First-principles data

We ran HSE06 (relaxed in HSE06) + transition-state theory with r²SCAN prefactors on interstitial H in amorphous InGaZnO4 of low density (5.24 g/cm³) (168-atom sample no. 7) (remark: a learned potential made the glass; the activation energy is too high, to judge by measurements) and found that its E_a of defect diffusion in charge state +1, 100–400 °C is 1.12 eV and its log10 D_0 (cm²/s), q = +1, 100–400 °C is -2.0.